Formula  Case  Method  Total magnetic moment per cell [μB]  Maximum atom-resolved spin moment [μB]
calcite-type scandium borate  Ge_{B} defect, substitution level 1/8  r2SCAN+rVV10  1  0.367